{"compound": "Rh2ZnIn5(001) slab", "space_group": "P42/m, No. 84", "system": "10.7 Å slab", "method": "r2SCAN", "avg. NN distance r_NN [Å]": 2.618, "film thickness t from the outermost nuclear positions [Å]": 10.53, "shortest interatomic distance d_min [Å]": 2.568}
{"compound": "CsLiCuAgBr4", "space_group": "C2", "method": "PBEsol", "remark": "doubtful: two programs disagree under PBEsol", "average volume per atom [Å3/atom]": 31.1}
{"compound": "Na2ZrTeO6", "space_group": "R-3, No. 148", "system": "Ta substituting for Zr, site fraction 1/4", "method": "PBEsol", "theoretical maximum gap around the Fermi energy [eV]": 2.136, "theoretical gap between the highest occupied and lowest unoccupied levels [eV]": 0.000}
{"compound": "PtNiAgAl3(11-20) slab", "space_group": "P3m1, No. 156", "system": "7.2 Å slab", "method": "HSE06", "theoretical VBM–CBM gap [eV]": 0.00}
{"compound": "La3LuW6O24", "space_group": "P1, No. 1", "method": "HSE06", "50th-percentile optical transition energy [eV]": 9.691}
{"compound": "Ti3Si2", "space_group": "P4/mbm, No. 127", "system": "neutral interstitial N atom, simulation box of 30 atoms", "method": "r2SCAN", "N(E) within ~0.4 eV of E_F [states/eV per atom]": 0.583}
{"compound": "GeGaSbSe", "space_group": "P3m1, No. 156", "method": "PET-OMAD-S+D3(BJ) (machine-learned potential)", "remark": "doubtful: it relaxed to a cell whose proportions differ from the given one's by over 8%", "formation enthalpy [eV/atom]": -0.17}
{"compound": "Hf2Si", "space_group": "I4/mcm", "system": "Pb substituting for Si, 1 in 8", "method": "HSE06", "N(E) within ~0.4 eV of E_F [states/eV per atom]": 0.304}